DFT results

At the GGA-PBEsol level, random substitution of nickel by ruthenium in cubic NiAl [Pm-3m] (11.8 per 100 lattice sites, or 24% of the Ni sites) shows a typical Ru–Ru nearest-neighbor distance of 2.95 Å, a typical separation of Ru from its nearest Ni neighbour of 2.85 Å, a typical separation of Ru from its nearest Al neighbour of 2.50 Å, a typical Ni–Ni nearest-neighbor distance of 2.85 Å, a typical separation of Ni from its nearest Al neighbour of 2.47 Å and a typical Al–Al nearest-neighbor distance of 2.84 Å.